First-principles data

DFT-PBEsol run on 4 um 4H-SiC (dopant conc. 2E+15 cm-3) finished: energy relative to the constituent binaries = 0.0 meV atom⁻¹
r²SCAN run on Al/As/2-layer Si/GaP(110) finished: electron SBH = 1.21 eV